Simulation summary

According to r2SCAN, TaZnCN in P3m1, no. 156 has a net magnetic moment of 0.00 μB per atom. At the HSE06 level, Y₃AgO₆ in P-1, no. 2 shows a calculated least direct gap of 2.62 eV. According to DD-RSH-CAM with spin-orbit coupling, CsKAgTeBr in Cmc2₁, no. 36 has a calculated band gap of 2.34 eV. At the r2SCAN+rVV10 level, Li₂CdAl₄Te₈ in C2, no. 5 shows a bulk modulus of 31 GPa.